Computed values

portlandite (CaH₂O₂), P_{O}, 1/12 substitution by PBE+D2 -> total magnetization of the cell 1 μ_B, largest local magnetic moment (spin contribution) 0.077 μ_B